Computed values

Formula	Symmetry	Case	Theory	Remark	Result
Ge–O bond breaking by HF(aq) in the oxide of SiGe modeled as a Ge(OH)$_{3}$-OSiH$_{3}$ cluster	-	explicit solvation by 2 further H2O, 1 mol dm⁻³ etchant, by an associative mechanism	ωB97M-V/C-PCM//B3LYP-D4	this method missed its lab check	Gibbs energy barrier at 25 °C (largest rise from the reactants or any minimum reached first) 37.3 kJ/mol; log10 of the Eyring rate per bond in s⁻¹ (25 °C, 1 mol/L of etchant) 6.3
hydroxylated (111)-oriented MgO slab with 13.1 bridged OH groups per nm²	-	surface Mg atom (bonded to 5 O, and to F of the adsorbate; 1.1 Å below the adsorbate-free surface's top heavy atom; one of 3 alike) beside reacted CF2 (split into CHFO (with OH from the slab, with no bond to the surface) and F (on Mg)), at a coverage of 1.09/nm²	r²SCAN ΔSCF on r²SCAN+rVV10 geometries	its lab check passed, but had no case like this; other products may be lower	core-level Mg 2p3/2 binding-energy shift (relative to the substrate's own line) 0.38 eV; initial-state part of the Mg 2p3/2 shift (relative to the substrate's own line) 0.16 eV; final-state (screening) part of the Mg 2p3/2 shift (relative to the substrate's own line) 0.22 eV
cubic Si	Fd$\bar{3}$m	Co_Si at the 60° perfect dislocation, Burgers vector 1/2⟨110⟩, line along ⟨110⟩, glide plane (111), core structure: glide set, with a 5/7 ring and its core atoms paired along the line, one defect per 15.4 Å of line	r²SCAN	this method missed its lab check	binding energy to the dislocation (positive if they attract, Fermi level 0.21 eV above the valence band) 1.48 eV; binding energy to the dislocation (positive if they attract, Fermi level 0.34 eV above the valence band) 1.48 eV
Ti(0001) with 7.6 F per nm² on its terrace	-	etch step *TiF3 + *F → TiF4(g) (the Ti is an adatom, and takes F from the terrace), 1.19 nm² cell	r²SCAN+rVV10	not checked against measurements; r2SCAN+rVV10's magnetism here may be an artefact	reaction energy (to the separated products) 4.45 eV; reaction energy (to the adsorbed products, before desorption) 0.47 eV; desorption energy of the gaseous product 3.98 eV
α-quartz GeO$_{2}$	-	fluorine–silicon complex (FO–SiGe), charge +1, atom: Si with 1 F at 1.59 Å and 3 O at 1.62 Å, part of the defect	PBEsol ΔSCF on r²SCAN geometries	such values missed their lab check; the frozen core may make Si's shifts 10 to 20% too large	core-level Si 2p binding-energy shift (relative to Si on Ge's site at charge 0) 0.75 eV
gaseous NC4H8	-	name: the neutral radical of the pyrrolidino ligand	binary-encounter-Bethe (BEB) theory on G0W0 levels//ωB97X-D3(BJ)	not checked against measurements	electron-impact ionization rate coefficient (Maxwellian electrons, kT = 2 eV) 2.5e-16 m³/s; electron-impact ionization rate coefficient (Maxwellian electrons, kT = 3 eV) 2.2e-15 m³/s; electron-impact ionization rate coefficient (Maxwellian electrons, kT = 5 eV) 1.6e-14 m³/s; electron-impact ionization rate coefficient (Maxwellian electrons, kT = 10 eV) 8.5e-14 m³/s
non-crystalline In-Ga oxide of metal composition In:Ga = 1:1	-	Ga atom (bonded to 4 O; 2.66 Å from the defect) at interstitial H (charge -1; as H on metal; nearest metals Ga at 1.6 Å, In at 2.0 Å, Ga at 2.7 Å, In at 2.7 Å and Ga at 3.3 Å)	LAK on r²SCAN geometries	such values missed their lab check; a learned potential made the glass; usually not the lowest form at this charge	quadrupole coupling C_Q of ⁷¹Ga 25.3 MHz
cubic AlIr	Pm$\bar{3}$m	vacancy-mediated tantalum diffusion, replacing iridium, with an iridium-site vacancy as its partner	RPBE on r²SCAN geometries	not checked against measurements; an upper bound; activation energies built on it missed their lab check	migration barrier (in all three dimensions) 4.34 eV; top of the highest hop in which the guest moves (above the lowest guest-vacancy pair) 2.72 eV